DFT results

- monoclinic As2Te3, germanium-for-arsenic substitution, 4i site, CN = 6 (Te), mean d = 2.87 Å: DD-RSH-CAM minimum Ge–Te interatomic distance in charge state +1 2.58 Å, displacement of Ge from the lattice site in charge state +1 0.93 Å, minimum Ge–Te interatomic distance in charge state 0 2.77 Å, displacement of Ge from the lattice site in charge state 0 0.02 Å, minimum Ge–Te interatomic distance in charge state -1 2.82 Å, displacement of Ge from the lattice site in charge state -1 0.08 Å